Q: What does HSE06 + transition-state theory with r2SCAN prefactors give for hydrogen interstitial (H_i) in a-In-Ga-Mg-O with In:Ga:Mg = 1:1:1 (averaged over sites) (remark: a learned potential made the glass; not checked against measurements; only 9 of 18 sites gave a value; a larger cell would probably lower r2SCAN's barrier at some sites)?
A: The log10 of the lowest-barrier hop's rate per second (charge -1, from H on metal to a hydroxyl, at 100 °C) is -1.3, the log10 of the lowest-barrier hop's rate per second (charge -1, from H on metal to a hydroxyl, at 250 °C) is 2.8 and the log10 of the lowest-barrier hop's rate per second (charge -1, from H on metal to a hydroxyl, at 400 °C) is 5.1.

Task: estimate the HSE06 + transition-state theory with r2SCAN prefactors result for H interstitial in an amorphous In-Zn mixed oxide (In:Zn = 2:1 by moles of metal) (averaged over sites) (remark: a learned potential made the glass; not checked against measurements; in r2SCAN it would probably ionise first at some sites; a larger cell would probably lower r2SCAN's barrier at some sites; leaves out hops that are too fast for the theory, which lowers the mean).
Answer: log10 of the lowest-barrier hop's rate per second (charge -1, H moves among the metals, at 100 °C) 0.1

Task: estimate the DD-PBE0 + transition-state theory with r2SCAN prefactors result for an interstitially incorporated N2 molecule in amorphous indium-zinc oxide (In:Zn molar ratio of 1:3) (mean over near-void sites) (remark: a learned potential made the glass; not checked against measurements; a lower hop is often missed; one hop doesn't show how mobile it is).
Answer: log10 of the lowest-barrier hop's rate per second (charge 0, N2 moves to another place, at 100 °C) -6.8, log10 of the lowest-barrier hop's rate per second (charge 0, N2 moves to another place, at 250 °C) -1.1 and log10 of the lowest-barrier hop's rate per second (charge 0, N2 moves to another place, at 400 °C) 2.0

Q: What does HSE06 (relaxed in HSE06) + transition-state theory with r2SCAN prefactors give for H interstitial in an amorphous In-Si mixed oxide (In:Si = 5:1 by moles of metal) (averaged over sites) (remark: a learned potential made the glass; not checked against measurements; in r2SCAN it would probably ionise first at some sites)?
A: The log10 of the lowest-barrier hop's rate per second (charge -1, H moves among the metals, at 100 °C) is 2.5, the log10 of the lowest-barrier hop's rate per second (charge -1, H moves among the metals, at 250 °C) is 5.5 and the log10 of the lowest-barrier hop's rate per second (charge -1, H moves among the metals, at 400 °C) is 7.1.

Q: What does r2SCAN + transition-state theory give for an interstitial H2 molecule in amorphous InGaZnO4 (mean over sites beside voids) (remark: a learned potential made the glass; not checked against measurements)?
A: The log10 of the lowest-barrier hop's rate per second (charge 0, H2 moves to another place, at 100 °C) is 1.3, the log10 of the lowest-barrier hop's rate per second (charge 0, H2 moves to another place, at 250 °C) is 4.6 and the log10 of the lowest-barrier hop's rate per second (charge 0, H2 moves to another place, at 400 °C) is 6.3.

Q: What does HSE06 (relaxed in HSE06) + transition-state theory with r2SCAN prefactors give for oxygen vacancy in amorphous gallium–tin oxide (Ga:Sn atomic ratio 1:1) (averaged over sites) (remark: a learned potential made the glass; not checked against measurements)?
A: The log10 of the lowest-barrier hop's rate per second (charge +2, the vacancy moves, at 100 °C) is 2.9, the log10 of the lowest-barrier hop's rate per second (charge +2, the vacancy moves, at 250 °C) is 5.7 and the log10 of the lowest-barrier hop's rate per second (charge +2, the vacancy moves, at 400 °C) is 7.3.

Task: estimate the HISS + transition-state theory with r2SCAN prefactors result for an O vacancy holding one H in amorphous In-Ga-Sn oxide (In:Ga:Sn = 1:1:1) (mean over sites) (remark: a learned potential made the glass; not checked against measurements; in r2SCAN it would probably ionise first at some sites).
Answer: log10 of the lowest-barrier hop's rate per second (charge +1, from H on metal to a hydroxyl, at 100 °C) -5.5, log10 of the lowest-barrier hop's rate per second (charge +1, from H on metal to a hydroxyl, at 250 °C) -0.3 and log10 of the lowest-barrier hop's rate per second (charge +1, from H on metal to a hydroxyl, at 400 °C) 2.7

Task: estimate the HSE06 + transition-state theory with r2SCAN prefactors result for O interstitial in an amorphous Ga-Zn mixed oxide (Ga:Zn = 1:1 by moles of metal) (averaged over sites) (remark: a learned potential made the glass; not checked against measurements; it may sooner change its charge at most sites; a lower hop is often missed).
Answer: log10 of the lowest-barrier hop's rate per second (charge 0, the O-O bond passes to another pair of O, at 100 °C) -5.7, log10 of the lowest-barrier hop's rate per second (charge 0, the O-O bond passes to another pair of O, at 250 °C) -0.3 and log10 of the lowest-barrier hop's rate per second (charge 0, the O-O bond passes to another pair of O, at 400 °C) 2.6

Task: estimate the HSE06 (relaxed in HSE06) + transition-state theory with r2SCAN prefactors result for H_O in a-GaZnO (Ga:Zn = 2:1) (averaged over sites) (remark: a learned potential made the glass; not checked against measurements).
Answer: log10 of the lowest-barrier hop's rate per second (charge +1, H moves among the metals, at 100 °C) -12.1 and log10 of the lowest-barrier hop's rate per second (charge +1, H moves among the metals, at 400 °C) -0.8